formula & symmetry & theory & result \\
\hline
sodium chromium plutonium selenide Na$_3$CrPu$_2$Se$_6$ & No. 12 & r²SCAN & electron effective mass at 7° from the a axis 1.3 m_e; effective electron mass in the b direction 3.0 m_e; effective electron mass at 7° to the ab-plane normal 4.5 m_e \\
calcium palladium zinc silicide Ca$_2$Pd$_4$ZnSi$_3$ & No. 115 & r²SCAN & DOS(E$_F$) 0.46 per eV per atom \\